First-principles data

Sn2Si6C7Ge (#160) was studied in HSEsol, where its D(E) averaged from about 0.4 eV below to about 0.4 eV above E_F equals 0.079 states/eV per atom. A (100)-cut slab of CuAgW (about 11 Å thick) was studied in BEEF-vdW, where its workfunction equals 4.6 eV. Within DFT-LDA, ordered AgAl0.5Ga0.5S2 (#82) is found to have a Θ_D (elastic) of 275.7 K. Within MS-PBEl, S incorporated on the O sublattice (S_O) (site 2 of 4) in Ta2ZrBa3O9 (#123) (1 in 18) is found to have a D(E) averaged from about 0.4 eV below to about 0.4 eV above E_F of 0.187 states/eV per atom. Within DFT-LDA, a (100)-oriented surface of Al3V4 (#139) (4.7 Å film) is found to have a workfunction of 3.9 eV. Within r2SCAN meta-GGA, ordered Mg0.25Hg0.75Se0.125S0.125Te0.75 (#6) is found to have a theoretical density of 6.748 g cm⁻³, a mean nearest-neighbor separation of 2.740 Å, a unit-cell parameter a of 7.831 Å, a unit cell dimension b of 4.528 Å, a lattice constant c of 15.00 Å and a conventional-cell β of 100.1 degrees. Al incorporated on the Zn sublattice (Al_Zn) (site 4 of 4) in Zn2HgTe3 (#6) (1 in 8) was studied in PBEsol+D3 (remark: doubtful: it includes the strain energy of another functional's geometry), where its ΔE_sub equals 0.4 eV. Within SCAN+rVV10, MgCaSr2Cl8 (#71) is found to have an effective mass of electrons of 0.59 mₑ.